Computed values

[r2SCAN with HSE06 band edges] ZnO(101̄0)/Mo₃Ge interface (remark: this method failed its lab check): electron barrier = -0.02 eV, hole barrier = 2.52 eV
[r2SCAN+rVV10 with HSE06 band edges] F4̄3m InAs(110) with a Pnnm PtGe₂(101) overlayer (remark: this method failed a lab check: a barrier's change between two metals on one substrate): electron barrier = -0.13 eV, hole barrier = 0.42 eV
[r2SCAN with HSE06 band edges] LaSi on Ge(110): electron barrier = 0.59 eV, hole barrier = 0.06 eV
[r2SCAN+rVV10 with HSE06 band edges] Pm3̄m SrZrO₃(100) with a P6₃/mmc Co(0001) overlayer (remark: this method failed a lab check: a barrier's change between two metals on one substrate): electron barrier = 2.13 eV, hole barrier = 2.72 eV